Calculated properties

Co2WSi2 [I4/mmm], niobium dopant on a tungsten site (Nb_W), 1/5 substitution; BEEF-vdW (remark: doubtful: the average over energy may be far from the value at the Fermi level itself, and can even change the other way); electronic density of states near the Fermi level (within about 0.4 eV) 0.675 states/eV per atom
Ni3In [I4/mmm]; vdW-DF-C09 (remark: doubtful: the average over energy may be far from the value at the Fermi level itself, and can even change the other way); electronic density of states near the Fermi level (within about 0.2 eV) 1.391 states/eV per atom
CuHg2GaSe4 [I-42m], neutral antisite copper on the gallium sublattice (Cu_Ga), relative to the pure elements, supercell of 32 atoms; PBEsol; formation energy 1.4 eV
Co4Pd2Ni [R3m], (11-20) surface, 5.1 Å film; PBEsol; average nearest-neighbor distance 2.371 Å; separation of the film's two opposite outermost atomic planes 4.237 Å; shortest nearest-neighbor distance 2.291 Å
ZrWO4 [I4_1/amd]; r2SCAN; formation energy -2.6 eV atom⁻¹
SnTe5 [P2/m], (100) facet, 16.4 Å slab; PBEsol; vacuum work function 5.0 eV
MnAsS4 [C2/m], two-dimensional (2D) nanosheet, N = 2 layers; LDA; vacuum work function 5.9 eV
Mg2RhIn3 [Pmma], neutral Mg interstitial, 24-atom cell; HSE06; electronic density of states near the Fermi level (within about 0.4 eV) 0.232 states/eV per atom
AgAlSe2 [R-3m], (11-20) facet, 5.6 Å slab; HSE06; E_vac − E_CBM 4.0 eV
CaP4 [P2_1/c], (010) facet, 10.3 Å slab; BLYP (remark: doubtful: it includes the strain energy of another functional's geometry); E_surf 0.6 J/m2
Hf2PtSe3Te3, Br substituting for Se (site 2 of 3) in a sheet, 1 in 9; PBEsol (remark: doubtful); vacuum work function 5.0 eV
Sc3GeN2 [P6_3/mmc], neutral nitrogen self-interstitial (N_i), periodic cell with 36 atoms; r2SCAN; maximum change in position of a host atom 0.183 Å
Nb6WC2N5 [P1], neutral niobium vacancy (V_Nb) (site 1 of 6), periodic cell with 28 atoms; r²SCAN+D3(BJ); electronic density of states near the Fermi level (within about 0.4 eV) 0.283 states/eV per atom
BaTlAs [P3m1], (11-20) facet, 9.2 Å slab; PBEsol; ionization potential 3.5 eV
CuTiGe [I4/mmm], (100) surface, 10.8 Å film; r2SCAN; vacuum work function 4.4 eV
Fe2CoPt [I-4m2], neutral iron vacancy (V_Fe) (site 2 of 2), relative to the pure elements, supercell of 36 atoms; PBEsol; formation energy 1.7 eV
Ba3Cu4P4 [P-3m1], neutral boron at an interstitial site (B_i), periodic cell with 33 atoms; PBEsol; electronic density of states near the Fermi level (within about 0.4 eV) 0.321 states/eV per atom
Cs2UBr6 [Fm-3m], (111) facet, 19.1 Å slab; MGGAC; maximum atom-resolved spin moment 2.057 μB
KGaTe2 [I-42d]; r2SCAN; volume 36 Å3/atom
HfZr3O [R-3m], sulfur dopant on an oxygen site (S_O), 1/7 substitution; r2SCAN; unit cell dimension a 6.478 Å; c lattice constant 7.933 Å; avg. dopant–NN distance (6 neighbors) 2.460 Å; relative change in volume per atom 2.987 %
TiVO4 [I4_1md], (110) facet, 11.4 Å slab; r2SCAN; E_surf 0.7 J/m2
ordered YTe0.5Se0.5 [P6_3/mmc]; HISS; electronic density of states near the Fermi level (within about 0.4 eV) 0.283 states/eV per atom
Pt3NiAl5 [P3m1]; PET-OMat-S (machine-learned potential); volume 17 Å3/atom
Ge2Si5 [I-4m2], neutral germanium self-interstitial (Ge_i), 70-atom cell, Ge-rich growth conditions; HSE06 (remark: doubtful: it includes the strain energy of another functional's geometry); formation energy 4.8 eV